## Ir₂Co, (110) film, ~9 Å slab cut parallel to {100} of the cubic parent structure, with Ni occupying the outermost Co sites
DFT (PBEsol) results
near-Fermi-level density of states (DOS, window half-width ≈ 0.2 eV): 1.230 states/eV per atom
electron spin polarization in an energy window around EF: -5.19 %
maximum atom-resolved spin moment: 1.157 Bohr magnetons

## PdNb2Te6 (C2/m)
optB88-vdW results
near-Fermi-level density of states (DOS, window half-width ≈ 0.2 eV): 0.304 states/eV per atom